First-principles data

L10 CoNi (#123); r2SCAN meta-GGA; cell volume per atom 10.6 Å³ per atom